First-principles data

- surface fragment Al(Me-amd)Cl2 on the Al/Rh-terminated (110) face of RhAl, Me-amd: N,N'-dimethylacetamidinate: rev-vdW-DF2 d_min(Al–Rh), adsorbate Al to surface Rh 2.43 angstrom, nearest-neighbour distance from adsorbate Al to surface Al 2.89 angstrom, d_min(N–Rh), adsorbate N to surface Rh 2.35 angstrom, d_min(N–Al), adsorbate N to surface Al 1.99 angstrom, d_min(Cl–Al), adsorbate Cl to surface Al 2.58 angstrom, adsorbate Al–N bond length 2.03 angstrom
- AlHMe2 adsorbed on bare Rh(111), coverage 1.01 per nm², intact: rev-vdW-DF2 (remark: at best metastable, as a reacted form is lower in r2SCAN+rVV10) d_min(Al_ads-Rh_surf) 2.45 angstrom